Simulation summary

Compound	Case	Theory	Remark	²H quadrupole coupling constant C_Q [MHz]	EFG tensor asymmetry
amorphous InGaZnO4	H atom (neighbours Zn at 1.66 Å (which has 3 O), In at 1.95 Å (4 O); nearest O at 2.75 and 2.78 Å) at an O vacancy holding two H (charge 0; as two H on metals; the missing O was bonded to 3 In and 1 Zn; nearest metals In at 2.1 Å, In at 2.3 Å, Zn at 2.3 Å, In at 2.4 Å and Zn at 2.9 Å)	LAK on r2SCAN geometries	such values missed their lab check, which had only other elements; a learned potential made the glass; includes a lasting rearrangement of the glass	0.049	0.67
Ga₂O₃ in the amorphous phase	H atom (neighbours Ga at 1.64 Å (which has 4 O), Ga at 1.79 Å (4 O); nearest O at 2.51 and 2.60 Å) at an O vacancy holding two H (charge +2; as one H on metal and a hydroxyl; the missing O was bonded to 3 Ga; nearest metals Ga at 1.8 Å, Ga at 1.8 Å, Ga at 2.6 Å, Ga at 3.1 Å and Ga at 3.5 Å)	LAK on r2SCAN geometries	such values missed their lab check, which had only other elements; a learned potential made the glass	0.089	0.17
amorphous gallium zinc oxide with an atomic Ga:Zn ratio of 5:1	H atom (of a hydroxyl; nearest O at 0.977 and 2.08 Å; its O has Ga at 1.95 Å (which has 4 O), Ga at 1.99 Å (5 O)) at interstitial H (charge +1; as a hydroxyl; nearest metals Ga at 2.5 Å, Ga at 2.5 Å, Zn at 2.6 Å, Zn at 2.9 Å and Ga at 3.1 Å)	HSE06 on r2SCAN geometries	such values missed their lab check, which had only other elements; a learned potential made the glass	0.262	0.04
a-InGaZnO (In:Ga:Zn = 5:1:3)	H atom (of a hydroxyl; nearest O at 1.007 and 1.57 Å; its O has Zn at 1.91 Å (which has 4 O), Zn at 1.97 Å (4 O), Zn at 2.12 Å (5 O)) at interstitial H (charge -1; as a hydroxyl; nearest metals Zn at 2.5 Å, Zn at 2.6 Å, Zn at 2.6 Å, In at 2.9 Å and In at 2.9 Å)	r2SCAN	such values missed their lab check, which had only other elements; a learned potential made the glass; metals trap two of the electrons, and in HSE06 such forms are almost never as stable as charge +1; includes a lasting rearrangement of the glass	0.174	0.02